Simulation summary

* HfZrSnGeO8 (space group Pmmm): MACE-MPA-0 (machine-learned potential) speed of sound (shear waves, polycrystal) 3.645 km/s, Debye temperature Θ$_{D}$ from the average sound velocity 526.8 K
* MgCaSe$_{2}$ (space group P4/mmm): DFT-r2SCAN speed of sound (shear waves, polycrystal) 3.166 km/s, Debye temperature Θ$_{D}$ from the average sound velocity 363.9 K
* Pd3Pt5 (space group I4/mmm): PET-OMat-S (machine-learned potential) speed of sound (shear waves, polycrystal) 1.592 km/s, Debye temperature Θ$_{D}$ from the average sound velocity 215.6 K
* PdAgCo$_{5}$ (space group P2$_{1}$/m): MACE-MPA-0 (machine-learned potential) speed of sound (shear waves, polycrystal) 2.823 km/s, Debye temperature Θ$_{D}$ from the average sound velocity 401.8 K
* AlScBaB$_{2}$O$_{7}$ (space group R3): DFT-PBEsol speed of sound (shear waves, polycrystal) 2.698 km/s, Debye temperature Θ$_{D}$ from the average sound velocity 359.7 K
* Pt$_{5}$NiFeMn (space group Immm): PET-OMat-S (machine-learned potential) speed of sound (shear waves, polycrystal) 2.340 km/s, Debye temperature Θ$_{D}$ from the average sound velocity 318.5 K
* WMoZrN$_{3}$ (space group Cmc2$_{1}$): PET-MAD-S 1.6 (machine-learned potential) speed of sound (shear waves, polycrystal) 3.760 km/s, Debye temperature Θ$_{D}$ from the average sound velocity 563.0 K
* MgCd3Cu8 (space group P-4m2): MACE-MPA-0 (machine-learned potential) speed of sound (shear waves, polycrystal) 2.093 km/s, Debye temperature Θ$_{D}$ from the average sound velocity 284.1 K
* Li$_{4}$H$_{8}$O$_{4}$Br$_{3}$Cl (space group Pm): DFT-PBEsol speed of sound (shear waves, polycrystal) 2.467 km/s, Debye temperature Θ$_{D}$ from the average sound velocity 357.9 K
* SiGeS$_{4}$O$_{12}$ (space group P-1): SevenNet-l3i5 (machine-learned potential) speed of sound (shear waves, polycrystal) 3.088 km/s, Debye temperature Θ$_{D}$ from the average sound velocity 424.8 K
* Si$_{5}$Ge$_{3}$ (space group P-43m): DFT-PBE speed of sound (shear waves, polycrystal) 4.144 km/s, Debye temperature Θ$_{D}$ from the average sound velocity 488.8 K
* SnTiCa$_{2}$O$_{6}$ (space group R3): MACE-MPA-0+D3(BJ) (machine-learned potential) speed of sound (shear waves, polycrystal) 3.618 km/s, Debye temperature Θ$_{D}$ from the average sound velocity 514.0 K